DFT results

YIrGe2 (Cmcm, #63), under 3 GPa by GGA-PBEsol => density of states within about 0.2 eV of the Fermi level 0.409 states/eV per atom
FeIrAs (P-62m), on the lattice of FeCoAs by TM => density of states within about 0.2 eV of the Fermi level 0.193 states/eV per atom, spin polarisation near the Fermi level -34.92 %, largest spin moment on one atom 2.021 μB
TiPtTe4 (P2/m), at 4 GPa by OFR2 => density of states within about 0.2 eV of the Fermi level 0.564 states/eV per atom
Sc4PdPt2Ga (R-3m, #166) by r2SCAN+SOC => density of states within about 0.2 eV of the Fermi level 0.536 states/eV per atom